{"compound": "amorphous In-Ga-Zn oxide (In:Ga:Zn = 2:1:1)", "system": "O atom (bonded to 2 Ga and 1 Zn at 1.85 to 2.06 Å), defect-free, quenched sample 1", "method": "r2SCAN with semicore states", "remark": "such values missed their lab check; a learned potential made the glass", "¹⁷O quadrupolar coupling constant C_Q [MHz]": 4.48}